With LAK on r²SCAN geometries, we obtain for bulk InSb (F-43m) in which 1.56% of the indium sites are occupied by tin (impurity density 2.3×10²⁰ cm⁻³) (periodic array of neutral dopants, at the undoped r2SCAN+rVV10 lattice, no spin-orbit coupling) (remark: the same calculation in HSE06 missed its lab check) a calculated change in the band gap (undoped host with as many electrons in jellium) of -0.003 eV.